Formula; Space group; Theory; Result
RbWBr6; C2/c; hybrid DFT (HSE06); sizes of the largest moments within atomic spheres (W) 0.68 μB
cubic K2CrCl6; Fm-3m; hybrid DFT (HSE06); sizes of the largest moments within atomic spheres (Cr) 2.01 μB